| Formula | Theory | Wigner coherence term as a fraction of the total lattice thermal conductivity at 300 K (r2SCAN, Boltzmann transport) [%] | Lattice thermal conductivity anisotropy ratio κ_max/κ_min at 300 K (BTE, r2SCAN) | Smallest principal value of the lattice thermal conductivity tensor at 300 K from the Boltzmann transport equation with r²SCAN [W/(m K)] | Average phonon linewidth-to-frequency ratio at 300 K from the Boltzmann transport equation with r2SCAN [%] | Average lattice thermal conductivity at 300 K from the Boltzmann transport equation with r2SCAN [W/(m K)] | Direction-averaged κ_L (r2SCAN, 300 K, 20 nm grains) [W/(m K)] |
|---|---|---|---|---|---|---|---|
| B20 RuSi | Boltzmann equation in r²SCAN | 1.05 | 1.00 | 16.02 | 0.65 | 16.02 | 5.15 |